At the DFT (HSE06) level, orthorhombic CrMoO₄ (chromium molybdenum oxide) (Cmmm, orthorhombic) (start: HSE06) shows a bandgap of the HSE06 calculation used as input to G0W0 of 0.83 eV.
According to DFT (HSE06), rock-salt manganese monoxide (start: HSE06) has a bandgap of the HSE06 calculation used as input to G0W0 of 2.89 eV.
According to DFT (HSE06), orthorhombic ZnFeO₂ (zinc iron oxide) (Fdd2, orthorhombic) (start: HSE06) has a bandgap of the HSE06 calculation used as input to G0W0 of 0.96 eV.
At the DFT (HSE06) level, rutile ferrous fluoride shows a bandgap of the HSE06 calculation used as input to G0W0 of 3.62 eV.
According to DFT (HSE06), rhombohedral AgNiF₃ (silver nickel fluoride) (R3̄, rhombohedral) (start: HSE06) has a bandgap of the HSE06 calculation used as input to G0W0 of 3.50 eV.
At the DFT (HSE06) level, LiNbO3-type lead nickelate (start: HSE06) shows a bandgap of the HSE06 calculation used as input to G0W0 of 1.08 eV.
At the DFT (HSE06) level, rhombohedral Mn₂GeRuO₆ (R3, rhombohedral) (start: HSE06) shows a bandgap of the HSE06 calculation used as input to G0W0 of 1.39 eV.
At the DFT (HSE06) level, tetragonal NaNiF₂ (sodium nickel fluoride) (P4/mmm, tetragonal) (start: HSE06) shows a bandgap of the HSE06 calculation used as input to G0W0 of 1.94 eV.